Simulation summary

Compound, Symmetry, Case, Functional, Calculated widest gap in the density of states around EF [eV], Calculated gap between the highest occupied and lowest unoccupied levels [eV]
Cd5B3O9F, No. 8, "neutral O-site vacancy (VO) (site 1 of 5), simulation box of 36 atoms", HSE06 hybrid DFT, 2.741, 2.741
Zn2Cd2MgO5, No. 8, "Al substituting for Cd (AlCd) (site 1 of 2), 1 of 10 replaced", DFT-LDA, 0.394, 0.000